At the DFT (r2SCAN) level, an O atom (bonded to 2 In and 1 Ga; 3.00 Å from the defect) at an O vacancy (charge 0; the missing O was bonded to 2 In and 1 Ga; nearest metals Ga at 1.6 Å, In at 1.9 Å, In at 2.6 Å, Ga at 3.1 Å and In at 3.6 Å) in amorphous In-Ga mixed oxide with a molar In-to-Ga ratio of 2:1 (remark: not checked against measurements; a learned potential made the glass; with the core hole its sign may differ) shows an initial-state O 1s core-level shift (CLS) from the mean O binding energy in the defect-free film of -0.12 eV and an initial-state O 1s core-level binding energy shift relative to the same atom in the defect-free structure of -0.13 eV.
According to PBE0-D3(BJ)/SMD//B3LYP-D4, the aqueous cleavage of the Si-P bond of SiH2(OH)-PH2 (a cluster model of phosphorus-doped silicon) by HF with H3O⁺ (reactants plus 3 explicit H2O, preformed etchant complex conc. 1 M, associative mechanism) (remark: this method missed its lab check; no saddle was found, so a constrained structure stands in for it; in ωB97M-V/SMD it lies below a neighboring minimum, so is no barrier from that side) has a TS3 free energy referenced to the free reactants (Si-O bond making, 25 °C) of 14.6 kJ mol⁻¹.
At the r²SCAN+rVV10//rev-vdW-DF2 level, the reaction MoO2Cl2(g) + 5/3 BH3(g) → Mo(s) + 2/3 BCl3(g) + BH2OH(g) + H2O(g) (remark: this method missed its lab check, putting depositions too far uphill) shows a ZPE-uncorrected reaction energy (electronic energies only) of -2.70 eV, a ΔG<sub>rxn</sub> (200 °C, each gas at 1 bar) of -2.38 eV, a ΔG<sub>rxn</sub> (300 °C, each gas at 1 bar) of -2.37 eV and a ΔG<sub>rxn</sub> (400 °C, each gas at 1 bar) of -2.35 eV.
At the DFT (r2SCAN) level, Si GB diffusion, Σ13 (510)[001] symmetric tilt boundary in bcc W (remark: this method missed its lab check; may depend on the cell's width) shows an activation energy for diffusion along [1-50] (including any defect formation energy) of 5.48 eV, an activation energy in the easiest direction minus the bulk value of -1.59 eV and a lowest grain-boundary diffusion activation energy relative to bulk, including the segregation energy of -3.67 eV.
At the harmonic transition-state theory on rev-vdW-DF2 level, splitting of Rh(C<sub>2</sub>H<sub>4</sub>)<sub>2</sub>* into co-products Rh(C<sub>2</sub>H<sub>4</sub>)* and C<sub>2</sub>H<sub>4</sub>* on the (100) face of rhodium (remark: this method missed its lab check on barriers) shows a log10 of the forward rate constant in s⁻¹ at 200 °C of 10.6, a log10 of the forward rate constant in s⁻¹ at 300 °C of 11.1, a log10 of the forward rate constant in s⁻¹ at 400 °C of 11.4 and a log10 of the backward rate constant in site⁻¹ s⁻¹ at 300 °C and unit coverages of 10.5.
According to HSE06 ΔSCF on r²SCAN geometries, Na on Cu's site next to Na on Cu's site in Cu2O [Pn-3m] (charge 0, atom: Na with 4 O at 2.19 to 2.44 Å, part of the defect) (remark: such values missed their lab check, which had only other elements) has a Na 1s core-level binding energy shift relative to substitutional Na on the Cu site in charge state 0 of -0.34 eV.
At the optB86b-vdW on r²SCAN geometries level, an osmium dopant on a nitrogen site in NNb<sub>2</sub> [No. 162] (most favorable crystallographically distinct site, rich conditions limited only by the pure elements or spontaneous vacancies, no other intermetallics or compounds included) (remark: not checked against measurements) shows a heat of solution of bulk osmium at the Nb-rich limit of 4.46 eV and a heat of solution of bulk osmium at the N-rich limit of 7.61 eV.
According to LAK on r²SCAN geometries, an O atom (bonded to 2 Ga and 2 Zn; 2.94 Å from the defect) at an O vacancy (charge 0; the missing O was bonded to 1 In, 2 Ga and 1 Zn; nearest metals Ga at 1.5 Å, Zn at 1.8 Å, In at 2.3 Å, Ga at 2.8 Å and Zn at 3.1 Å) in amorphous In-Ga-Zn oxide (In:Ga:Zn = 1:4:1) (remark: such values missed their lab check; a learned potential made the glass) has a ¹⁷O QCC (C_Q) of 4.36 MHz.
According to r²SCAN+rVV10 on rev-vdW-DF2 geometries, an ordered monolayer of the phosphonic acid C11H26NO3P (R-PO(OH)2 → RPO3H* + H*, R = 11-aminoundecyl, H* on a surface anion) on bare wurtzite ZnO(10-10) (2.39 molecules per nm², 2 per cell) (remark: not checked against measurements; protons moved, so the layer isn't quite the equation's product) has a monolayer formation energy per molecule from the uncoated substrate and the vapor (negative values favorable) of -4.35 eV.
According to LAK with a full core hole on r²SCAN geometries, an O atom (neighbours Ga at 1.86 Å (which has 4 O), Ga at 1.95 Å (4 O), Zn at 2.05 Å (4 O), In at 2.26 Å (6 O)) in amorphous In-Ga-Zn oxide (In:Ga:Zn = 4:1:1) (defect-free, quenched sample 7, rearranged to a lower form, 1 eV broadening, energy scale calibrated to ZnO's measured peak) (remark: such values missed their lab check; a learned potential made the glass) has a photon energy at which the O K-edge absorption cross section first reaches 0.25 Mb of 532.69 eV, an O K-edge XAS centroid (528–548 eV) of 538.78 eV, a 1st peak energy in O K-XANES (of 2 peaks) of 534.5 eV and an energy of the 2nd of 2 peaks in the O K-edge XANES of 539.2 eV.
At the HISS level, a nickel dopant on a magnesium site in MgO (net spin moment: 1 μB for charge +1, 2 μB for charge 0) (remark: the carrier changes its orbital on the way; such barriers missed their lab check, and real ones can be far lower) shows a Marcus barrier for hole capture in charge state 0 of 0.02 eV.
According to B3LYP-D4/C-PCM, the intermediate along the aqueous pathway breaking the Si–N bond of the Si3N4 model cluster Si(OH)<sub>3</sub>-NHSiH<sub>3</sub> with HF (6 further explicit waters, etchant at 1 mol/L, associative path; at this point: adduct) has a silicon–nitrogen separation along the bond to the leaving group of 1.999 Å, a new-bond length d(Si–F) of 1.702 Å and a new bond–leaving group bond angle of 178 degrees.
At the r²SCAN on HSE06 geometries level, a silver dopant on a germanium site in rutile GeO<sub>2</sub> [No. 136] (charge -1, spin 1, about D2h symmetry, nucleus: O with 2 Ge at 1.82 to 1.84 Å and 1 Ag at 2.06 Å, 2.06 Å from the atom with the most spin, mean of 4 alike) shows a ¹⁷O NQCC of 8.01 MHz and a ∫(ρ↑ − ρ↓) dV over the atom's Voronoi cell of 0.172 electrons.
At the DFT (r2SCAN) level, an O atom (neighbours In at 2.13 Å (which has 5 O), In at 2.15 Å (6 O), In at 2.25 Å (5 O), In at 2.35 Å (6 O); 2.44 Å from the defect) at an O vacancy holding one H (charge +1; as H on metal; the missing O was bonded to 4 In; nearest metals In at 2.3 Å, In at 2.4 Å, In at 2.5 Å, In at 2.6 Å and In at 3.5 Å) in a-In<sub>2</sub>O<sub>3</sub> (remark: not checked against measurements; a learned potential made the glass; without the cell's charged background, about 0.2 eV higher per unit of positive charge; with the core hole its sign may differ) shows an initial-state O 1s core-level shift (CLS) from the mean O binding energy in the defect-free film of -0.06 eV and an initial-state O 1s core-level binding energy shift relative to the same atom in the defect-free structure of 0.45 eV.
According to r²SCAN on HSE06 geometries, a vacancy–boron defect pair (V<sub>O</sub>–B<sub>Si</sub>) in HfO<sub>4</sub>Si [No. 141] (charge +2, spin 1/2, about Cs symmetry, nucleus: O with 1 Si at 1.63 Å and 2 Hf at 2.09 to 2.40 Å, 2.57 Å from the atom with the most spin, mean of 2 alike) has a ¹⁷O NQCC of 3.02 MHz and a ∫(ρ↑ − ρ↓) dV over the atom's Voronoi cell of 0.079 electrons.
According to HISS, interstitial C near the interface of SiO2 on Si(001) (model 2) (1.3 Å into the Si from interface 1, bonded to 3 Si at charge +1, bonded to 3 Si at charge -2) (remark: one site in one model; includes a wider rearrangement of the stack; the defect moves or rebonds away from this site; the same calculation in HSE06 missed its lab check) has an effective U for charge state 0 of 1.62 eV.
At the RPBE//rev-vdW-DF2 level, HF adsorbed on Si-terminated tetragonal WSi2(112) precovered with 12.1 F per nm² (1.24 nm² cell) (remark: the same calculation in rev-vdW-DF2 missed its lab check on clean surfaces; the surface itself rearranges; an adsorbed state may be short-lived; the layer has a lower arrangement that the search missed; the search may have missed a lower arrangement of the layer; may include a further rebuilding of the surface) shows an energy of adsorption (negative = exothermic) of 0.08 eV and a change in adsorbate binding energy from the clean surface (positive = weakened, negative = strengthened) of 0.16 eV.
According to ωB97M-V/SMD//B3LYP-D4 with no outer waters, the aqueous conversion of [Sc(C6H5O7)(H2O)4] (distorted pentagonal bipyramidal, singlet, ligand bound by 1 alcohol O and 2 carboxyl O, protonated at carboxyl O) to [Sc(C6H5O7)(H2O)5] (square antiprismatic, singlet, ligand bound by 1 alcohol OH and 2 carboxyl O, protonated at coordinated alcohol O) (balanced by liquid water; ligand, in any protonation state: citrate) (remark: not checked against measurements) has a standard Gibbs free energy change at 25 °C of 26.0 kJ mol⁻¹.
At the DD-r²SCAN + one-dimensional multiphonon theory with HSE06 coupling level, a beryllium dopant on a silicon site in 3C-CSi (net spin moment: 1 μB for charge -1, 0 μB for charge -2) (remark: such values missed their lab check badly, and real capture can be far faster) shows a direct nonradiative multiphonon electron capture cross section at T = 300 K, initial charge state -1 of 7.8e-19 cm².
At the transition-state theory with Eckart tunneling on PW6B95-D3(BJ)//ωB97X-D3(BJ) level, the gas-phase protolysis Pt(CH3)(cod)Cl + HCl → Pt(cod)Cl2 + CH4 (cod: 1,5-cyclooctadiene) (remark: the same calculation in ωB97M-V missed its lab check on rates) shows a log₁₀[k<sub>∞</sub>(100 °C)/(cm³ molec⁻¹ s⁻¹)] of -25.3, a log₁₀[k<sub>∞</sub>(200 °C)/(cm³ molec⁻¹ s⁻¹)] of -22.9, a log₁₀[k<sub>∞</sub>(300 °C)/(cm³ molec⁻¹ s⁻¹)] of -21.3 and a log₁₀[k<sub>∞</sub>(400 °C)/(cm³ molec⁻¹ s⁻¹)] of -20.2.
According to DFT (r2SCAN), RuSi [No. 221] ((110)[1-11] shear loading, all other σ<sub>ij</sub> = 0) (remark: past the first instability in r2SCAN) has a minimum eigenvalue of the acoustic tensor at 14% shear strain of 45.9 GPa and a minimum eigenvalue of the acoustic tensor at 17.5% shear strain of 21.7 GPa.
According to HSE06 on r²SCAN geometries, 3C-SiC (space group F-43m) doped with 3.0×10²¹ cm⁻³ Mg occupying 6.25% of the Si sites (periodic charge-neutral doping, pristine r2SCAN lattice constants, SOC not included) (remark: not checked against measurements; its carriers are neither clearly free nor bound; the valence band edge is ill-defined) has a theoretical mean position of the lowest impurity band in the minority spin channel within the gap above E<sub>VBM</sub> of 0.46 eV, a theoretical E<sub>IB</sub>,bottom − E<sub>V</sub> for the lowest minority-spin impurity band in the gap of 0.25 eV, a theoretical lowest spin-minority gap impurity band, upper edge above the VBM of 1.10 eV, a degree of occupation of the lowest minority-spin impurity band in the forbidden gap of 93 %, a localisation on the Mg atom of the lowest minority-spin in-gap impurity band of 7 % and a contribution of the neighbors of Mg to the lowest minority-spin impurity band in the gap of 52 %.
According to RPBE on r²SCAN geometries, W<sub>i</sub> diffusion in SiTi [No. 62] (lattice constants b < c < a) (remark: not checked against measurements) has an energy cost of the true interstitial over the most stable form, where it replaces a host atom on its site of 0.78 eV.
At the r²SCAN+rVV10 level, the band of the bend of CH bonded to two C and Ru (mixed with the C-C stretch of CH bonded to two C and Ru; the 2nd highest in wavenumber of 7 such; 2 modes per cell) at the reacting site after the step RuCp2 → Ru(C5H5)* + C5H5* on bare (0001)-oriented Ru (cell area 1.0 nm²) (remark: the product may have lower forms) shows a relative contribution of the named vibration to the band of 51 %.